Calculated properties

r2SCAN+SOC run on Ga5 N1 P4 (space group R3m, #160) finished: volume = 18 Å³/atom
PET-OMat-S (machine-learned potential) run on Pd3 Sr2 (space group Immm, #71) finished: bulk modulus = 60 GPa
PET-OMat-S (machine-learned potential) run on ordered Cd₀.₄Hg₀.₄Zn₀.₂S (space group I4̄m2, #119), -1.5% (001) biaxial strain finished: energy relative to the unstrained cell = 1.809 meV/atom, mean in-plane stress, positive in tension = -0.787 GPa
r2SCAN run on O1 V1 (space group P6̄2m, #189) finished: net magnetic moment = 0.5 μB/atom
LAK run on CrB-type VB, -0.8% axial strain in the [010] direction finished: calculated band gap = 0.0 eV; vs measured: unstrained VB (Cmcm): band gap = 0 eV (metallic, no gap)
PBEsol run on Al1 B1 N2 (space group P3m1, #156), -1% (0001) biaxial strain finished: calculated smallest direct gap = 5.048 eV
LDA run on Ag2 Ni1 W1 (space group Pmmm, #47) finished: formation energy = 0.5 eV/atom
r2SCAN run on Cd1 Mn2 O6 Ti1 (space group R3, #146) (remark: doubtful) finished: hole mass (harmonic mean over directions) = 1.143 m_e